A surface Ti atom (bonded to 5 N, and to Cl of the adsorbate; level with the adsorbate-free surface's top heavy atom; one of 4 alike) beside the adsorbed product of the step TaCl5 → TaCl4* + Cl* on bare TiN (100) substrate (at a coverage of 0.86/nm²) was studied in RPBE ΔSCF on r2SCAN+rVV10 geometries (remark: its lab check passed, but had no case like this; its calibration, in a metal, may not carry over; the product may have lower forms), where its binding energy of the Ti 2p3/2 photoemission line (zero at the Fermi level, calibrated using one measured line) equals 454.82 eV.